Simulation summary

Q: What does AM05 give for GaAs (+2.25% shear strain between [001] and [110])?
A: The minimum optical phonon frequency ω_min at the Γ point (imaginary modes negative) is 264.5 cm⁻¹.

Task: estimate the HSE06 hybrid DFT result for LiSrZnF6 [P312] (+1.5% biaxial strain in the (0001) plane) (remark: without LO-TO splitting).
Answer: ω_max(Γ) 444 cm⁻¹

Q: What does DFT (PBEsol) give for ZnTeO4 [P2/c, monoclinic]?
A: The minimum optical phonon frequency ω_min at the Γ point (imaginary modes negative) is 108.8 cm⁻¹.

Q: What does MACE-MPA-0+D3(BJ) (machine-learned potential) give for stannite CdCu2GeTe4 (at 1.5 GPa) (remark: without LO-TO splitting)?
A: The ω_max(Γ) is 224 cm⁻¹.

Task: estimate the r2SCAN+D4 result for AlCu2BSe4 [I-4, tetragonal].
Answer: atomic volume 19 Å³/atom

Q: What does r2SCAN-L give for Cr2TaS6 [C2/m, monoclinic]?
A: The computed E_gap is 0.0 eV.

Q: What does DFT (PBEsol) give for Ti2SiC [P4/mmm]?
A: The DOS within ~0.4 eV of EF is 0.260 states/eV per atom and the highest Gamma-point phonon wavenumber of the calculated cell is 548.5 cm⁻¹.

Task: estimate the DFT (PBEsol) result for BaSrPt2O6 [Amm2].
Answer: atomic volume 13 Å³/atom